Computed values

According to HSE, HgCd3GeTe6 (space group P-42_1m, no. 113) has a theoretical minimum direct energy gap of 1.44 eV, a theoretical fundamental gap including spin–orbit effects of 1.12 eV, a mass density of 5.87 g/cm^3 and a formation energy ΔE_cp relative to the most competing phases of 13 meV per atom.
According to r2SCAN+U, Ca2Ni3O8 (space group C2/m, no. 12) has a heat of formation of -1.6 eV atom⁻¹.
According to Boltzmann equation in PET-MAD, on a structure that the potential relaxed and DFT didn't, TiGe7O16 (space group Cmmm, no. 65) (temperature: 300) has an orientationally averaged κ_ph at T = 300 K from the BTE with MLIP force constants of 27.28 W/m·K, a BTE-calculated κ_latt in the direction of easiest heat flow at 300 K (ML interatomic potential) of 31.88 W/m·K, a κ_L along the lowest-κ direction at 300 K (MLIP, BTE) of 24.56 W/m·K, a MLIP-based Boltzmann-transport lattice thermal conductivity anisotropy (highest/lowest direction) at 300 K of 1.30, an average isotopically pure lattice thermal conductivity at 300 K (BTE, machine-learning potential) of 28.20 W/m·K and a mean ratio of phonon linewidth to phonon frequency at 300 K from the Boltzmann equation with MLIP force constants of 1.10 %.
At the HSEsol level, CsLuCdSe3 (space group Cmcm, no. 63) (remark: without LO-TO splitting) shows a maximum zone-center phonon frequency (no LO-TO splitting) of 219 cm-1.
According to Boltzmann equation in PET-MAD, on a structure that the potential relaxed and DFT didn't, PdSi2O6 (space group P-31m, no. 162) (temperature: 300) has a relative coherence contribution to the lattice thermal conductivity at 300 K (BTE, machine-learned potential) of 1.09 %, a four-phonon scattering rate normalized to the total rate for heat-carrying phonons at 300 K (BTE with MLP force constants) of 1.4 %, a Λ at κ_cum/κ_L = 0.5 (MLP-based phonon BTE, 300 K) of 80.8 nm, a lattice contribution to the a-axis thermal conductivity at 300 K (MLFF + BTE) of 53.05 W/m·K, a lattice thermal conductivity along the b axis at 300 K from the Boltzmann transport equation with a machine-learning potential of 53.05 W/m·K and a c-axis lattice thermal conductivity at 300 K from the Boltzmann transport equation with a machine-learned potential of 53.87 W/m·K.
According to r²SCAN, Pr2RuCd4 (space group P4/nmm, no. 129) has a volume of 23 Å³/atom.
According to HSE06 with spin-orbit coupling where it matters, at 300 K, AlGe2Te (space group P-3m1, no. 164) (carriers: both) has a HSE06 electron DOS mass of 0.50 m0 and a HSE06 hole DOS mass of 0.39 m0.
According to r2SCAN+rVV10, Rb2PdGe2Cl12 (space group C2/m) has a volume of 29 Å³/atom.
According to r²SCAN, ordered Mg0.25Zn0.75Ag (space group Im-3m, no. 229) has a volume of 16 Å³/atom.
At the r2SCAN+rVV10 level, RbTlGa2Te3 (space group C2/m, no. 12) (temperature: 300) shows a c-axis phonon thermal conductivity κ_ph at T = 300 K (Boltzmann transport equation, r²SCAN meta-GGA) of 0.80 W/m·K.
At the r²SCAN level, K2NaAsSeS3 (space group Cm, no. 8) shows a modulus of rigidity of 9 GPa and an E-modulus of 22 GPa.
According to Boltzmann equation in PET-MAD, on a structure that the potential relaxed and DFT didn't, AgZn2ScO4 (space group P-3m1) (temperature: 300) has an orientationally averaged κ_ph at T = 300 K from the BTE with MLIP force constants of 17.35 W/m·K, a BTE-calculated κ_latt in the direction of easiest heat flow at 300 K (ML interatomic potential) of 20.59 W/m·K, a κ_L along the lowest-κ direction at 300 K (MLIP, BTE) of 10.88 W/m·K, a MLIP-based Boltzmann-transport lattice thermal conductivity anisotropy (highest/lowest direction) at 300 K of 1.89, an average isotopically pure lattice thermal conductivity at 300 K (BTE, machine-learning potential) of 18.25 W/m·K and a mean ratio of phonon linewidth to phonon frequency at 300 K from the Boltzmann equation with MLIP force constants of 1.55 %.